First-principles data

P6₃/mmc Tb (0001)/Fm3̄m GeTe (111) interface / r2SCAN+rVV10 (remark: this method failed a lab check: work of separation) / work of interfacial separation 2.49 J/m²
Pmc2₁ AlInN₂ (100) [wurtzite (11-20)] grown on Pca2₁ CoAsS (010) / r2SCAN+rVV10 with HSE06 band edges / hole barrier from AlInN₂ into CoAsS -0.83 eV / electron barrier from CoAsS into AlInN₂ -0.10 eV
PdSi on a Si (100) substrate, with interfacial Sb / DFT (r2SCAN) / interface energy 1.00 J/m²
amorphous Mg₀.₉La₀.₁O₀.₆₄N₀.₂₇ gate dielectric on Si / r2SCAN with hybrid band edges (remark: a learned potential made the glass; this method failed its lab check) / conduction band offset (Mg₀.₉La₀.₁O₀.₆₄N₀.₂₇ relative to Si) 0.457 eV / valence band offset (hole barrier) 1.623 eV
HfH2 on ZnTe(001) / DFT (r2SCAN) / interface energy 0.92 J/m²
P6₃/mmc WSe₂ (0001)/R3̄m SrCN₂ (011̄2) interface / r2SCAN+rVV10 / work of interfacial separation 0.33 J/m² / shortest nearest-neighbor distance across the interface 3.20 Å / dipole-induced potential shift at the interface 0.21 eV
β-Ga₂O₃/β-Al₁.₂₅In₀.₅Ga₀.₂₅O₃ heterostructure on a (010) β-Al₀.₅Ga₁.₅O₃ substrate / a dielectric-dependent hybrid + spin-orbit coupling (remark: this method failed a lab check: barrier for holes) / hole barrier from β-Ga₂O₃ into β-Al₁.₂₅In₀.₅Ga₀.₂₅O₃ 0.137 eV
NaF (001) (rock salt type) with a V (110) overlayer / r2SCAN+rVV10 with HSE06 band edges / barrier height ΦBn 2.31 eV